Simulation summary

We ran r2SCAN on chalcopyrite CuInS2 (space group I-42d) and found that its energy release (−ΔE) on reactive uptake of O$_2$ is 3.85 eV per molecule and its first-step gravimetric O$_2$ capacity is 14.8 %.